DFT results

formula	case	functional	N(E) within ~0.4 eV of E$_F$ [states/eV per atom]	spin polarization near the Fermi level [%]	M$_{tot}$ per cell [μB]	highest spin magnetic moment among all atomic sites [μB]
D03-ordered triiron aluminide	Sn incorporated on the Al sublattice ($\mathrm{Sn_{Al}}$), 12.5% Sn-doped	PBEsol	0.957	-25.99	46.34	2.401